DFT results

CrHfF6 [I4/mmm], spin polarisation off | RPA@r2SCAN | energy difference ΔE relative to the ferromagnetically initialised solution: 1766 meV per Cr atom
Sb2CrO2S3 [I4/mmm], spin polarisation off | HSE06 (remark: doubtful: it includes the strain energy of another functional's geometry) | energy difference ΔE relative to the ferromagnetically initialised solution: 2408 meV per Cr atom
Cr2GaN [R3m], spin polarisation off | vdW-DF-C09 (remark: doubtful: it includes the strain energy of another functional's geometry) | energy difference ΔE relative to the ferromagnetically initialised solution: 1.35 meV per Cr atom
InCrFBrCl [Pmm2], spins alternating (001) planes | SOGGA (remark: doubtful: it includes the strain energy of another functional's geometry) | energy difference ΔE relative to the ferromagnetically initialised solution: 113.8 meV per Cr atom
Cr2Ga2SeS5 [Cm], spin polarisation off | LDA+U (remark: doubtful: it includes the strain energy of another functional's geometry) | energy difference ΔE relative to the ferromagnetically initialised solution: 2197 meV per Cr atom
Sr2CrTaO6 [Fm-3m], spin polarisation off | GGA-PBEsol | energy difference ΔE relative to the ferromagnetically initialised solution: 993.5 meV per Cr atom
NbW4CrN6 [P-6m2], spin polarisation off | LDA (remark: doubtful: it includes the strain energy of another functional's geometry) | energy difference ΔE relative to the ferromagnetically initialised solution: -367.4 meV per Cr atom
BaCrF6 [R-3m], ferromagnetic (10-10) planes stacked antiferromagnetically | SOGGA (remark: doubtful: it includes the strain energy of another functional's geometry) | energy difference ΔE relative to the ferromagnetically initialised solution: 23.35 meV per Cr atom
CrIBr2 [C2], spin polarisation off | rVV10 | energy difference ΔE relative to the ferromagnetically initialised solution: 1346 meV per Cr atom
Cr3CP [Cmcm], spin polarisation off | rev-vdW-DF2 (remark: doubtful: it includes the strain energy of another functional's geometry) | energy difference ΔE relative to the ferromagnetically initialised solution: 1.32 meV per Cr atom
CrPt3 [I4/mmm], spins alternating (100) planes | r²SCAN (remark: doubtful: it includes the strain energy of another functional's geometry) | energy difference ΔE relative to the ferromagnetically initialised solution: -125.1 meV per Cr atom